Formula; Space group; Functional; Calculated band gap E_g [eV]; experimental value
Nb3V4Fe2; P-1; r²SCAN; 0.0; -
sodium nitride; Pnma; HSE06; 0.0; -
MnPtSbO6; Pc; HSE06; 1.8; -
In3AlN4; Cm; GW (G₀W₀@r2SCAN); 1.5; -
Ca2NbO3N; Cmc21; HSE06; 4.4; -
C16H12AgClN2O4S; P-1; HSE06; 3.8; -
Sr2AcPaO6; P21/c; HSE06; 5.3; -
SrRu4P3; P4/mmm; r²SCAN; 0.0; -
Ba2YGaS5; Cmc21; r2SCAN+rVV10; 2.0; -
SbI3Br2Cl6; P-1; HSE06; 2.1; -
gamma-manganese tetraphosphide; -; HSE06; 1.7; MnP4 (monoclinic 8-layer (8L), C2/c): band gap = 0.28 eV (single crystal, thermal gap, twice the resistivity activation energy, resistivity vs temperature)
PbV(OH)2F3; P-1; HSE06; 3.4; -
Cs3K2VF9; C2/m; r2SCAN+U; 1.5; -
RbNaCd3O4; Cm; HSE06; 1.8; -
cesium hydroxide; Pnma; HSE06; 5.4; -
Rb2SrSnO4; I-4; HSE06; 4.1; -